[r²SCAN+U+rVV10] RbMnI₂Cl [P4/mmm, tetragonal]: hole mass (in the ab plane) = 0.65 m_e, hole mass (along c) = 11 m_e
[r²SCAN] BaCaAuN [Cmcm, orthorhombic]: elastic constant (C11) = 88.8 GPa, elastic constant (C12) = 28.1 GPa, elastic constant (C13) = 37.3 GPa, elastic constant (C22) = 55.3 GPa, elastic constant (C23) = 42.0 GPa, elastic constant (C33) = 99.8 GPa
[r²SCAN] EuMgGa3 [I-4m2]: colour CIELAB (L*) = 79, colour CIELAB (a*) = -1, colour CIELAB (b*) = -1, colour CIELAB (C*) = 1
[r²SCAN] Heusler Fe₂CrGa [Fm3̄m, cubic]: nearest neighbours (Fe–Cr) = 2.51 Å, nearest neighbours (Fe–Ga) = 2.51 Å